Simulation summary

tetragonal Ga2MgGe [P4/mmm] by PET-OMat-S (machine-learned potential) (remark: doubtful: it relaxed to a cell whose proportions differ from the given one's by over 8%) => shear modulus (Hill average) 10.39 GPa, Young's modulus (Hill average) 29.39 GPa, elastic constant C11 73.94 GPa, elastic constant C12 49.61 GPa, elastic constant C13 41.63 GPa, elastic constant C33 101.0 GPa
Ca2AgSi [Fm-3m] by vdW-DF-cx => formation energy -0.4 eV per atom
monoclinic PbGe2Te3 [Cm] by r2SCAN => bulk modulus 28 GPa
triclinic Hg2Cd4S4TeSe [P1], +1.5% biaxial strain in the (001) plane by r2SCAN => volume 28 Å³ per atom
tetragonal AgPtW [P4/nmm] by HSE06 => bulk modulus 190 GPa
Au4In7Pd [P-43m] by OFR2 (remark: doubtful: the cell and its end members may not have kept one structure) => energy of mixing from AuIn2 and AuPd2 in the Fm-3m structure -42.47 meV/atom
cubic In4Cr [Im-3m] by GAM => calculated band gap 0.0 eV
tetragonal IrNdSi3 [I4mm] by PBEsol => density 8.141 g/cm³, mean distance to the nearest neighbour 2.494 Å, lattice constant a 4.184 Å, lattice constant c 9.805 Å, mean distance from the Ir site to its 5 nearest neighbours 2.355 Å
orthorhombic SrGe4Se2S3 [Immm] by r2SCAN => volume 23 Å³ per atom
BaCaAlAu2 [I-4m2], on the lattice of BaCaMgAu2 by r2SCAN => density of states within about 0.2 eV of the Fermi level 0.596 states/eV per atom, Drude plasma energy (mean over directions) 3.632 eV, Drude plasma energy (in the basal plane) 3.875 eV, Drude plasma energy (along c) 3.089 eV, resistivity times mean free path, ρλ (mean over directions) 19.77 10⁻¹⁶ Ω m², resistivity times mean free path, ρλ (in the basal plane) 16.85 10⁻¹⁶ Ω m²
tetragonal In3GaCu2 [P-4m2] by HSE06 => volume 20 Å³ per atom
Mg2YAg [F-43m] by PBEsol => elastic constant C44 39.41 GPa, Drude plasma energy (mean over directions) 3.634 eV, resistivity times mean free path, ρλ (mean over directions) 18.94 10⁻¹⁶ Ω m², Poisson's ratio (Hill average) 0.303, longitudinal speed of sound in a polycrystal 4.376 km/s, transverse speed of sound in a polycrystal 2.324 km/s
hexagonal In3N2As [P6_3mc] by r2SCAN (remark: without LO-TO splitting) => highest zone-center phonon frequency 531 cm⁻¹
rhombohedral In2PAs [R3m] by HSE03 => calculated band gap 0.6 eV
rhombohedral Ca2RbO6At [R-3] by r2SCAN => static dielectric constant 9
monoclinic AlCdGeN3 [P2_1] by r2SCAN => formation energy -0.6 eV per atom
monoclinic SnHfS3Se [Pm] by MS0 => calculated smallest direct gap 1.210 eV
V4IBr7 [P3m1] by rVV10 (remark: not the ground state) => volume 27 Å³ per atom
rhombohedral RbCO3 [R-3c], -1.2% biaxial strain in the (11-20) plane by LDA (remark: doubtful: the average over energy may be far from the value at the Fermi level itself, and can even change the other way) => density of states within about 0.2 eV of the Fermi level 1.098 states/eV per atom
triclinic KCsH2O2 [P1] by RPA@r2SCAN (remark: doubtful: it includes the strain energy of another functional's geometry) => energy of mixing from CsHO and KHO in the Cmc21 structure 33.23 meV/atom
rhombohedral VScN2 [R-3m], on the lattice of ScTiN2 by vdW-DF-cx => density of states within about 0.2 eV of the Fermi level 0.508 states/eV per atom, mean Fermi velocity 3.160 10⁵ m/s
tetragonal Cr3Sr2As2O2 [I-4m2], at 12 GPa by r2SCAN => volume 15 Å³ per atom
tetragonal In4AgNi [P4/mmm], at 6 GPa by HISS (remark: without LO-TO splitting) => highest zone-center phonon frequency 216 cm⁻¹
MgPd5P [P4/mmm] by r2SCAN => formation energy -0.6 eV per atom